Relaxed structures from a DFT study of HCOO adsorbed on Ru(0001) precovered with 2.0 CH2CHCHCH2 per nm²

They can include metastable forms and reference structures, such as a clean host or a free molecule. Learned potentials proposed many of the starting structures, and made any amorphous part.

A slab (C9H13O2Ru64), relaxed in rev-vdW-DF2 with the first 32 atoms held:
88
Lattice="10.8425 0 0 -5.4212 9.3898 0 0 0 22.5" pbc="T T F"
Ru 0 1.565 6
Ru 2.711 1.565 6
Ru 5.421 1.565 6
Ru 8.132 1.565 6
Ru -1.355 3.912 6
Ru 1.355 3.912 6
Ru 4.066 3.912 6
Ru 6.777 3.912 6
Ru -2.711 6.26 6
Ru 0 6.26 6
Ru 2.711 6.26 6
Ru 5.421 6.26 6
Ru -4.066 8.607 6
Ru -1.355 8.607 6
Ru 1.355 8.607 6
Ru 4.066 8.607 6
Ru 1.355 0.783 8.138
Ru 4.066 0.783 8.138
Ru 6.777 0.783 8.138
Ru 9.487 0.783 8.138
Ru 0 3.13 8.138
Ru 2.711 3.13 8.138
Ru 5.421 3.13 8.138
Ru 8.132 3.13 8.138
Ru -1.355 5.477 8.138
Ru 1.355 5.477 8.138
Ru 4.066 5.477 8.138
Ru 6.777 5.477 8.138
Ru -2.711 7.825 8.138
Ru 0 7.825 8.138
Ru 2.711 7.825 8.138
Ru 5.421 7.825 8.138
Ru -1.358 3.925 10.222
Ru -1.343 8.599 10.235
Ru 0.013 1.566 10.272
Ru 2.725 1.569 10.272
Ru 5.421 1.568 10.253
Ru 8.135 1.568 10.268
Ru 1.369 3.901 10.258
Ru 4.073 3.917 10.286
Ru 6.788 3.907 10.275
Ru 0.02 6.247 10.287
Ru -2.703 6.268 10.283
Ru 2.718 6.256 10.3
Ru 5.433 6.256 10.278
Ru -4.047 8.608 10.27
Ru 1.367 8.612 10.27
Ru 4.074 8.607 10.269
Ru 1.354 0.771 12.312
Ru 9.522 0.763 12.308
Ru 2.73 3.129 12.328
Ru 5.441 3.108 12.307
Ru 8.166 3.137 12.31
Ru -1.344 5.482 12.324
Ru 6.784 5.488 12.348
Ru -2.708 7.844 12.32
Ru -0.005 7.827 12.311
Ru 2.739 7.847 12.312
Ru 5.435 7.879 12.305
Ru 4.063 0.781 12.411
Ru 6.837 0.811 12.437
Ru 0.002 3.124 12.387
Ru 1.39 5.511 12.428
Ru 4.114 5.493 12.365
C -1.107 3.981 14.154
C -1.115 8.886 14.221
H -1.276 5.092 14.328
H -0.252 8.174 14.341
C 4.611 0.884 14.501
C 5.991 1.376 14.473
C 0.219 3.476 14.48
C 1.386 4.355 14.455
O 6.648 5.446 14.482
O 4.378 5.466 14.496
C 7.161 0.554 14.583
H -1.968 3.438 14.589
C 1.34 5.779 14.59
H 6.103 2.442 14.727
H 2.349 3.866 14.682
H -2.021 8.46 14.679
H 8.078 1.031 14.941
H 1.632 8.91 14.925
H 0.307 2.537 15.033
H 0.408 6.218 14.956
H 2.248 6.264 14.953
H 3.882 1.48 15.057
C 5.516 5.451 15.05
H 5.522 5.439 16.159

A slab (C9H13O2Ru64), relaxed in rev-vdW-DF2 with the first 32 atoms held:
88
Lattice="10.8425 0 0 -5.4212 9.3898 0 0 0 22.5" pbc="T T F"
Ru 0 1.565 6
Ru 2.711 1.565 6
Ru 5.421 1.565 6
Ru 8.132 1.565 6
Ru -1.355 3.912 6
Ru 1.355 3.912 6
Ru 4.066 3.912 6
Ru 6.777 3.912 6
Ru -2.711 6.26 6
Ru 0 6.26 6
Ru 2.711 6.26 6
Ru 5.421 6.26 6
Ru -4.066 8.607 6
Ru -1.355 8.607 6
Ru 1.355 8.607 6
Ru 4.066 8.607 6
Ru 1.355 0.783 8.138
Ru 4.066 0.783 8.138
Ru 6.777 0.783 8.138
Ru 9.487 0.783 8.138
Ru 0 3.13 8.138
Ru 2.711 3.13 8.138
Ru 5.421 3.13 8.138
Ru 8.132 3.13 8.138
Ru -1.355 5.477 8.138
Ru 1.355 5.477 8.138
Ru 4.066 5.477 8.138
Ru 6.777 5.477 8.138
Ru -2.711 7.825 8.138
Ru 0 7.825 8.138
Ru 2.711 7.825 8.138
Ru 5.421 7.825 8.138
Ru 8.129 1.568 10.245
Ru -1.34 3.912 10.227
Ru 2.712 1.55 10.268
Ru 0.006 1.553 10.274
Ru 5.426 1.56 10.28
Ru 1.373 3.905 10.27
Ru 4.082 3.906 10.251
Ru 6.783 3.907 10.289
Ru 2.719 6.245 10.271
Ru -2.704 6.255 10.289
Ru 0.011 6.257 10.279
Ru 5.438 6.257 10.28
Ru -4.062 8.601 10.265
Ru -1.352 8.606 10.287
Ru 1.356 8.595 10.264
Ru 4.065 8.609 10.28
Ru 6.775 0.736 12.319
Ru 1.338 0.766 12.309
Ru 4.09 0.774 12.342
Ru 0.002 3.117 12.317
Ru 5.42 3.09 12.338
Ru -1.332 5.472 12.315
Ru 4.078 5.521 12.329
Ru 0.008 7.835 12.316
Ru 2.704 7.82 12.304
Ru 5.39 7.825 12.299
Ru 9.486 0.738 12.433
Ru 2.703 3.085 12.389
Ru 8.131 3.117 12.366
Ru 1.362 5.499 12.387
Ru 6.778 5.487 12.361
Ru -2.718 7.816 12.37
C -1.408 3.675 14.113
C 4.043 2.551 14.18
H -0.36 3.269 14.293
C 2.785 4.739 14.283
H 3.788 5.271 14.325
H 5.013 3.107 14.372
C 8.572 1.324 14.493
C 8.357 2.768 14.473
C 2.839 3.313 14.499
H -1.468 4.699 14.532
O 6.837 5.671 14.494
O -2.882 7.648 14.502
C 9.838 0.665 14.593
H 4.096 1.548 14.643
C 1.63 5.561 14.551
H 7.68 0.732 14.749
H -0.127 1.24 14.907
H 1.831 6.583 14.886
H 7.501 3.17 15.023
H 4.413 9.027 14.967
H 2.051 2.842 15.095
H 0.801 5.087 15.089
C -3.465 6.673 15.057
H -3.511 6.693 16.164

A slab (C9H13O2Ru64), relaxed in rev-vdW-DF2 with the first 32 atoms held:
88
Lattice="10.8425 0 0 -5.4212 9.3898 0 0 0 22.5" pbc="T T F"
Ru 0 1.565 6
Ru 2.711 1.565 6
Ru 5.421 1.565 6
Ru 8.132 1.565 6
Ru -1.355 3.912 6
Ru 1.355 3.912 6
Ru 4.066 3.912 6
Ru 6.777 3.912 6
Ru -2.711 6.26 6
Ru 0 6.26 6
Ru 2.711 6.26 6
Ru 5.421 6.26 6
Ru -4.066 8.607 6
Ru -1.355 8.607 6
Ru 1.355 8.607 6
Ru 4.066 8.607 6
Ru 1.355 0.783 8.138
Ru 4.066 0.783 8.138
Ru 6.777 0.783 8.138
Ru 9.487 0.783 8.138
Ru 0 3.13 8.138
Ru 2.711 3.13 8.138
Ru 5.421 3.13 8.138
Ru 8.132 3.13 8.138
Ru -1.355 5.477 8.138
Ru 1.355 5.477 8.138
Ru 4.066 5.477 8.138
Ru 6.777 5.477 8.138
Ru -2.711 7.825 8.138
Ru 0 7.825 8.138
Ru 2.711 7.825 8.138
Ru 5.421 7.825 8.138
Ru 8.139 1.55 10.25
Ru 0.007 1.562 10.275
Ru 2.719 1.569 10.278
Ru 5.428 1.558 10.261
Ru -1.345 3.907 10.274
Ru 1.359 3.899 10.287
Ru 4.073 3.912 10.286
Ru 6.786 3.908 10.258
Ru 0.011 6.247 10.254
Ru -2.7 6.256 10.268
Ru 2.71 6.257 10.271
Ru 5.423 6.263 10.272
Ru -4.064 8.599 10.286
Ru -1.36 8.61 10.259
Ru 1.36 8.599 10.273
Ru 4.07 8.601 10.28
Ru 4.085 0.781 12.295
Ru 6.762 0.779 12.322
Ru 9.521 0.785 12.338
Ru -0.021 3.125 12.329
Ru -1.373 5.5 12.342
Ru 1.375 5.458 12.331
Ru 4.105 5.491 12.315
Ru 6.752 5.507 12.311
Ru -2.725 7.795 12.336
Ru 5.429 7.798 12.325
Ru 1.384 0.778 12.363
Ru 2.699 3.125 12.366
Ru 5.42 3.137 12.368
Ru 8.147 3.152 12.373
Ru 2.738 7.816 12.392
Ru -0.021 7.853 12.382
C 9.392 2.302 14.171
C -1.177 6.964 14.178
H 6.9 1.179 14.332
C 6.868 2.309 14.299
H 1.323 5.824 14.329
C 1.352 6.959 14.283
H 9.432 1.196 14.4
H -1.177 5.843 14.363
O 1.503 0.926 14.492
C 5.582 2.916 14.532
O 2.48 2.979 14.498
C 8.13 2.967 14.494
C 0.087 7.621 14.497
H -0.557 2.78 14.617
H -2.07 7.412 14.648
C 2.634 7.562 14.558
H 4.79 2.254 14.89
H 3.425 6.891 14.907
H 5.58 3.899 15.016
C 1.978 1.958 15.055
H 8.143 3.908 15.053
H 0.073 8.543 15.088
H 2.621 8.526 15.08
H 1.948 1.969 16.163

A slab (C9H13O2Ru64), relaxed in rev-vdW-DF2 with the first 32 atoms held:
88
Lattice="10.8425 0 0 -5.4212 9.3898 0 0 0 22.5" pbc="T T F"
Ru 0 1.565 6
Ru 2.711 1.565 6
Ru 5.421 1.565 6
Ru 8.132 1.565 6
Ru -1.355 3.912 6
Ru 1.355 3.912 6
Ru 4.066 3.912 6
Ru 6.777 3.912 6
Ru -2.711 6.26 6
Ru 0 6.26 6
Ru 2.711 6.26 6
Ru 5.421 6.26 6
Ru -4.066 8.607 6
Ru -1.355 8.607 6
Ru 1.355 8.607 6
Ru 4.066 8.607 6
Ru 1.355 0.783 8.138
Ru 4.066 0.783 8.138
Ru 6.777 0.783 8.138
Ru 9.487 0.783 8.138
Ru 0 3.13 8.138
Ru 2.711 3.13 8.138
Ru 5.421 3.13 8.138
Ru 8.132 3.13 8.138
Ru -1.355 5.477 8.138
Ru 1.355 5.477 8.138
Ru 4.066 5.477 8.138
Ru 6.777 5.477 8.138
Ru -2.711 7.825 8.138
Ru 0 7.825 8.138
Ru 2.711 7.825 8.138
Ru 5.421 7.825 8.138
Ru 1.357 3.923 10.235
Ru 0.011 1.559 10.274
Ru 2.719 1.558 10.275
Ru 5.425 1.567 10.277
Ru 8.142 1.566 10.264
Ru -1.344 3.909 10.27
Ru 4.077 3.901 10.252
Ru 6.782 3.91 10.276
Ru 2.723 6.245 10.289
Ru -2.696 6.257 10.279
Ru 0.003 6.263 10.276
Ru 5.432 6.252 10.286
Ru -4.055 8.611 10.273
Ru -1.34 8.612 10.276
Ru 1.372 8.591 10.256
Ru 4.07 8.606 10.263
Ru 1.373 0.766 12.312
Ru 4.069 0.771 12.339
Ru 0.003 3.133 12.325
Ru 5.438 3.156 12.319
Ru 8.159 3.157 12.303
Ru -1.323 5.458 12.303
Ru 1.343 5.469 12.34
Ru 0.002 7.821 12.335
Ru 2.728 7.805 12.315
Ru 5.432 7.856 12.298
Ru 6.768 0.81 12.374
Ru 9.511 0.796 12.388
Ru 2.713 3.122 12.397
Ru 4.107 5.512 12.429
Ru 6.831 5.484 12.363
Ru -2.709 7.827 12.363
C 1.691 3.942 14.204
C 0.121 9.377 14.163
C 8.06 0.039 14.337
H 1.482 5.044 14.356
H 0.126 8.266 14.378
H 2.617 8.31 14.382
C 6.784 0.684 14.497
C 3.043 3.502 14.486
C 4.165 4.442 14.46
O 7.073 5.616 14.492
O -2.714 7.627 14.492
H 4.621 0.417 14.605
C 9.338 0.669 14.563
H 0.869 3.358 14.649
C 4.015 5.862 14.578
H 5.151 4.023 14.715
H 3.05 6.241 14.926
H 10.134 0.031 14.96
H 6.741 1.638 15.033
H 9.311 1.668 15.014
H 3.185 2.568 15.039
H 4.873 6.424 14.95
C -3.212 6.607 15.052
H -3.153 6.575 16.158
